Computed values

Formula; Symmetry; Case; Theory; Remark; Result
Fe6Co; I4/mmm, #139; -; PBEsol+DMFT; -; "maximum PM-phase persistent d-shell moment 2.000 μB; maximum instantaneous local moment of a d shell 2.447 μB"
Au6CuAl2 (0 1 0); Fmmm, #69; 11.2 Å thick; hybrid DFT (HSE06); -; work function φ 4.6 eV
Cu6ZnO8; I4/mmm, #139; -; DFT (r2SCAN); -; density of states within about 0.4 eV of the Fermi energy 0.452 states/eV per atom
MgCd5HgTe7; P1, #1; neutral mercury on the cadmium site (HgCd) (site 2 of 5), 28-atom supercell, referenced to the pure elements; DFT (PBEsol); -; E_f 0.5 eV
HfWSi2C4; P3m1; N substituting for C (next to 4 Si), 1 in 16; DFT (PBEsol); -; density of states within about 0.4 eV of the Fermi energy 0.365 states/eV per atom
Na2PbGeCl6; R3, #146; -; hybrid DFT (HSE06); -; atomic volume 30 Å³ per atom
Sc2Pd5Al; Pbam; neutral N interstitial, 32-atom cell, from the pure elements; DFT (PBEsol); -; E_f 0.1 eV
ScGaAl2N4; Cmmm, #65; neutral aluminum on the gallium site (AlGa), 32 atoms per supercell; DD-RSH-CAM; -; "theoretical largest Eg near the Fermi energy 3.832 eV; theoretical HOMO-LUMO gap 3.832 eV"
TaNbMoAl9; Fmm2, #42; neutral hydrogen interstitial (H_i), 36-atom supercell, referenced to the pure elements; r2SCAN+SOC; doubtful: it includes the strain energy of another functional's geometry; E_f 1.2 eV
PtCu; Pm-3m, #221; -; HSE12s; -; theoretical bandgap energy 0.0 eV
MoRh6Ga; P4/mmm, #123; -; PET-MAD-S 1.6 (machine-learned potential); -; ΔHf -0.3 eV atom⁻¹
CuAuInAlTe4; C2; -; r2SCAN+D3(BJ); -; atomic volume 30 Å³ per atom
anti-Ruddlesden–Popper Ca4Bi2O; -; chlorine at the oxygen position (ClO), substituted fraction x = 1/5; SevenNet-0 (machine-learned potential); -; substitutional energy 2.2 eV
MoRuGe; -; thin film exposing the (11-20) face, around 8 Å in thickness, indices relative to the ordered structure's axes, outermost Ru exchanged for W; HSEsol; -; work function φ 4.8 eV
Mg4Ir2GeSi; P-6m2, #187; bismuth at the germanium position (BiGe), substituted fraction x = 1/4; DFT (PBEsol); -; substitutional energy 1.7 eV
SrMgGe (0 0 1); Pnma, #62; 4.2 Å thick; hybrid DFT (HSE06); -; surface formation energy 0.6 J/m²
KCd2F5 (1 0 0); Immm, #71; 8.7 Å thick; HISS; -; electron affinity (EA) 2.6 eV
NaIrPb2O6; R3; In substituting for Pb (site 1 of 2), 1 in 6; r2SCAN+SOC; -; density of states within about 0.4 eV of the Fermi energy 0.368 states/eV per atom
Ca2PbBr6; C2/m, #12; -; SevenNet-l3i5+D3(BJ) (machine-learned potential); -; K0 17 GPa
Sc3CuZn3Si2; P31m, #157; neutral scandium monovacancy (VSc), 27 atoms per supercell; DFT (r2SCAN); -; density of states within about 0.4 eV of the Fermi energy 0.341 states/eV per atom
Y3NiZn2Al3 (10-10); P-62m, #189; 18.0 Å thick; vdW-DF3-opt2; -; density of states within about 0.2 eV of the Fermi energy 0.764 states/eV per atom
Mg8YAg4; C2/m, #12; cadmium at the magnesium position (CdMg) (12-fold site), substituted fraction x = 1/16; r2SCAN+rVV10; doubtful: it includes the strain energy of another functional's geometry; substitutional energy -0.2 eV
Pb8S5Se3; P-1, #2; neutral selenium on the lead site (SePb) (site 4 of 4), 32 atoms per supercell; OFR2; -; "theoretical largest Eg near the Fermi energy 0.368 eV; theoretical HOMO-LUMO gap 0.368 eV"
Ti8PbO9; R3m, #160; closely spaced dopants; DFT (r2SCAN); -; "density of states within about 0.4 eV of the Fermi energy 0.290 states/eV per atom; pair binding energy (negative = bound) 0.055 eV"